Computed values

Crystal  Space group  Case  Method  Remark  Result
Ru(0001), with a quarter layer of O in hcp hollows (2×2)  -  N atom (bonded to 2 C and Si; one of 3 alike) of intact adsorbed SiH(NMe2)3, coverage 0.99 per nm²  r²SCAN on r²SCAN+rVV10 geometries  at best metastable, as a reacted form is lower  Bader effective charge of nitrogen in the ground state -1.57 e; net Bader charge of the core-ionized nitrogen atom, core-hole charge included -1.34 e; Bader electrons gained by the adsorbate upon core-hole creation (overestimates the charge transfer) 0.50
a-Si:H with 10 at.% H (H12Si108 model)  -  one Ne atom, lowest-energy solute site in one amorphous cell, centred 2.6 Å from the nearest atom of the solute-free host, minimum solute–host separation r(Ne–H) = 2.62 Å  r²SCAN on r²SCAN+rVV10 geometries  not checked against measurements; a learned potential made the glass  binding energy of the dissolved species in the host (free gas as zero, negative if bound) -0.05 eV
bare CoSi2(111), ending in a Si-Co-Si trilayer  -  C atom (bonded to O and Mo, and to Co of the surface) of intact adsorbed Mo(CO)6, coverage 0.91 per nm²  PBEsol ΔSCF on r²SCAN+rVV10 geometries  its lab check passed, but had no case like this; at best metastable, as a reacted form is lower  C 1s BE (vs. EF, one-point calibration to experiment) 285.30 eV
GaAs  F-43m  iron on the gallium sublattice at the As-core 30° Shockley partial dislocation, Burgers vector 1/6⟨112⟩, line along ⟨110⟩, glide plane (111), core structure: glide set, with its core atoms paired along the line, one defect per 16.0 Å of line  HSE06 on r²SCAN geometries  not checked against measurements  thermodynamically stable defect charge state at the core, midgap Fermi level -1 e; equilibrium charge state q in the bulk for EF = E_VBM + Eg/2 -1 e; (0/-1) transition level above the bulk valence band maximum for the defect in bulk material 0.36 eV
SiO2/Si(001) structure after nitridation  -  N atom (bonded to 3 Si at 1.71 to 1.83 Å; 3.4 Å from the defect's centre; 0.4 Å into the amorphous SiO2 from the interface) at a Si dangling bond (backed by three Si) (charge -1; 1.0 Å into the Si from the interface) in a stack  HSE06 ΔSCF  atoms' shifts narrowly missed their lab check; one small model of the interface  change in the same atom's N 1s binding energy on introducing the defect -0.57 eV
O vacancy in the vicinity of the a-InGa3Zn2O8/a-Al2O3 interface  -  1.9 Å into the amorphous Al2O3 from interface 2, total charge 0, reaction: the O vacancy + H2 → 2 H on its cations  r²SCAN  one path at one site in one model; only H's modes are counted, with one too many at the saddle; not checked against measurements  ΔZPE of the forward barrier for H -0.110 eV; zero-point energy of the transition state minus that of the reactant state, with deuterium -0.078 eV; ΔZPE‡_rev (H) -0.098 eV; ZPVE correction to the reverse reaction barrier with D -0.069 eV; reaction ZPE change, products minus reactants, with ¹H -0.012 eV; change in reaction energy due to zero-point energy, deuterated -0.009 eV
the reaction Ir(acac)3* → Ir(CH3C(O)CC(CH3)O)(acac)2* + H* on Ir(111) precovered with 15.5 Si per nm²  -  1.61 nm² cell, acac: acetylacetonate  optB88-vdW//rev-vdW-DF2  this method puts whole depositions too far uphill; an adsorbed state may be short-lived  energy change of the surface reaction, each species adsorbed on its own -1.61 eV
[Pd(C6H5N3)(H2O)3]²⁺(aq)  -  square planar, singlet, ligand bound by 1 ring N, protonated at ring N; ligand, in any protonation state: benzotriazole  ωB97M-V/SMD//B3LYP-D4 with 12 explicit outer waters  -  total IAO charge of the explicit outer hydration shell 0.58 e
gas-phase reaction TiCpH(OMe)2 → TiCp(OMe) + MeOH  -  -  PBE0-D3(BJ)  not checked against measurements  enthalpy of reaction at 298 K 217.6 kJ mol⁻¹; ΔS_rxn at 298 K and 1 bar 181 J/(mol K)
diamond cubic Si  Fd-3m  substitutional iridium atom, charge 0, spin 1/2, about C3v symmetry, nucleus: Si with 4 Si at 2.36 Å, 7.79 Å from the atom with the most spin, mean of 3 alike  HSE06  -  spin density integrated over the atom's Voronoi cell 0.007 electrons; p-projected spin magnetization within the atom's PAW sphere 0.003 electrons
TaN  P-6m2  WC structure, under uniaxial compressive stress along [0001]  r²SCAN  -  lateral strain in the [2-1-10] direction at 0.8% axial compression 0.1 %; lateral strain in the [2-1-10] direction at 2% axial compression 0.3 %; lateral strain in the [2-1-10] direction at 4% axial compression 0.8 %; lateral strain in the [2-1-10] direction at 6% axial compression 1.2 %; lateral strain in the [2-1-10] direction at 8% axial compression 1.6 %; lateral strain in the [2-1-10] direction at 10% axial compression 2.1 %
SiF2 adsorbed on hydroxylated monoclinic ZrO2(-111), with 4.5 bridging OH per nm²  -  coverage 0.75 per nm², intact  r²SCAN+rVV10  a bond of the surface opens  shortest bond from adsorbate Si to surface Zr 2.74 Å; shortest bond from adsorbate F to surface Zr 2.42 Å; shortest bond from adsorbate Si to surface O 1.76 Å; maximum adsorption-induced Si–F bond length change 0.113 Å
C  Fd-3m  Li on C's site  r²SCAN with HSE06 band edges  -  highest stable defect charge state 1 e; lowest stable defect charge state -3 e
P-doped wurtzite GaN (4.17% anion substitution)  -  Ga48P2N46 supercell, zero stress  PBEsol  not checked against measurements  electromechanical coupling coefficient k_t² 1.3 %
amorphous InGaZnO4 quenched at 270 K/ps  -  Ga atom (bonded to 5 O; to 4 O without the defect; 3.57 Å from the defect) at interstitial H (charge -1; as a hydroxyl; nearest metals Zn at 2.4 Å, Ga at 2.4 Å, Ga at 2.8 Å, Ga at 3.4 Å and Ga at 3.6 Å)  HSE06 on r²SCAN geometries  such values missed their lab check; a learned potential made the glass; metals trap two of the electrons, and in HSE06 such forms are almost never as stable as charge +1; includes a lasting rearrangement of the glass  ⁷¹Ga quadrupolar coupling constant C_Q -26.3 MHz
amorphous In-Ga-Zn-O (In:Ga:Zn = 1:1:4)  -  Ga atom (neighbours O at 1.81, 1.87 and 1.89 Å; H at 1.53 Å; nearest metal Ga at 3.04 Å; 1.53 Å from the defect) at interstitial H (charge -1; as H on metal; nearest metals Ga at 1.5 Å, In at 2.3 Å, Zn at 2.5 Å, Zn at 2.5 Å and Zn at 3.1 Å)  r²SCAN  not checked against measurements; a learned potential made the glass; usually not the lowest form at this charge; includes a lasting rearrangement of the glass; without the cell's charged background, about 0.2 eV higher per unit of positive charge; with the core hole its sign may differ  initial-state Ga 1s core-level binding energy shift relative to the Ga average in the defect-free film -0.20 eV; ΔEB(Ga 1s, initial state) with respect to the same site in the defect-free cell -0.14 eV
yttrium and tantalum co-doped tetragonal-phase HfO2 (P42/nmc), at 3.12% and 3.12% of cation sites, respectively  -  zero pressure, one Hf30YTaO64 SQS  r²SCAN  the same calculation in r2SCAN+rVV10 missed its lab check; the tetragonal cell is distorted, and is tetragonal only on average; the cell is held, and may deform if free  mean static dielectric constant at fixed strain 59.2; minimum principal static dielectric constant (clamped, constant strain) 18.5; intermediate principal static dielectric constant at constant strain 62.5; highest principal component of the static clamped-strain permittivity 96.7
α-Al2O3  R-3c  niobium-on-aluminum substitution, q = -1, S = 3/2, without phonon–carrier scattering, n_def = 1×10²⁰ cm⁻³  PBEsol (partly with r²SCAN force constants) + T-matrix and Boltzmann transport  the same calculation in r2SCAN missed its lab check on dopants that give free carriers; leaves out scattering by the defect's spin or reorientation  average phonon-defect relaxation rate 1/τ at 2 THz, mass mismatch only 0.61 ns⁻¹; average phonon-defect relaxation rate 1/τ at 3 THz, mass mismatch only 4.7 ns⁻¹; average phonon-defect relaxation rate 1/τ at 4 THz, mass mismatch only 32 ns⁻¹; average phonon-defect relaxation rate 1/τ at 6 THz, mass mismatch only 170 ns⁻¹; average phonon-defect relaxation rate 1/τ at 8 THz, mass mismatch only 76 ns⁻¹; average phonon-defect relaxation rate 1/τ at 12 THz, mass mismatch only 37 ns⁻¹
POF3 on Co(0001)  -  -  detailed balance with unit sticking on r²SCAN+rVV10//rev-vdW-DF2  the same calculation in rev-vdW-DF2 missed its lab check on binding energies; some starts fell apart, so it may be short-lived  log10(kd/s⁻¹) for desorption at 200 °C 10.9; log10(kd/s⁻¹) for desorption at 300 °C 11.6; log10(kd/s⁻¹) for desorption at 400 °C 12.1
amorphous SiO2 with 4.1 Si-CH3 per nm²  -  F atom (in CHF2; bonded to C; one of 2 alike) of reacted CF2 (turned into CHF2 (with H from the slab, on C)), coverage 0.69 per nm²  r²SCAN+rVV10  one small patch, and a learned potential made the glass; other products may be lower  internuclear distance of the fluorine-carbon bond 1.37 Å; perpendicular height above the outermost heavy atom of the adsorbate-free substrate 0.6 Å
the aqueous cleavage of the Ge-Ge bond of Ge(GeH3)2F-GeH3 (a cluster model of germanium) by HF  -  3 further explicit waters, etchant at 1 mol/L, direct path with no adduct  PBE0-D3(BJ)/SMD//B3LYP-D4  this method missed its lab check; ωB97M-V's barriers for Ge and SiGe are far above those from measured etch rates  activation free energy at 25 °C (largest rise from the reactants or any earlier minimum) 152.2 kJ mol⁻¹; log10 of the reaction rate per bond in 1/s from the Eyring equation at 25 °C with 1 M etchant -13.9
reaction Mo(EtCp)* + H* → Mo* + EtCpH* on Mo(110)  -  EtCpH: 1-ethylcyclopentadiene  harmonic transition-state theory on RPBE//rev-vdW-DF2  the saddle is only one stage's, and another may be higher; DFT didn't follow the whole path  log10 of the forward reaction rate per site in s⁻¹ at unit coverages and 200 °C -6.4; log10 of the forward reaction rate per site in s⁻¹ at unit coverages and 300 °C -3.0; log10 of the forward reaction rate per site in s⁻¹ at unit coverages and 400 °C -0.7; log₁₀(k_−1/s⁻¹), reverse step, per site with θ = 1 for each reacting adsorbate, T = 300 °C 2.7
HfSiO4/Si(001)  -  O atom (bonded to 1 Si at 1.62 Å and 1 Hf at 1.97 Å with an angle of 136°; 7.4 Å into the amorphous HfSiO4 from the interface) in a stack  HSE06 ΔSCF  atoms' shifts narrowly missed their lab check; one small model of the interface  O 1s XPS peak shift towards higher binding energy from the average position inside the amorphous HfSiO4 0.10 eV
Xe + Ba system (two neutral atoms in free space)  -  lowest potential curve found, separated-atom asymptote set to zero  scalar-relativistic PBE0  not checked against measurements  interatomic potential at 1.4 Å 94.88 eV; interatomic potential at 1.5 Å 70.01 eV; interatomic potential at 1.6 Å 51.99 eV; interatomic potential at 1.8 Å 27.93 eV; interatomic potential at 2 Å 14.95 eV; interatomic potential at 2.2 Å 8.031 eV